Computed values

We ran r2SCAN+rVV10 on triclinic C11H12OS2 (P-1) and found that its H–O nearest-neighbor distance is 1.01 Å, its C–H nearest-neighbor distance is 1.08 Å, its C–O nearest-neighbor distance is 1.32 Å, its C–C nearest-neighbor distance is 1.38 Å and its C–S nearest-neighbor distance is 1.68 Å.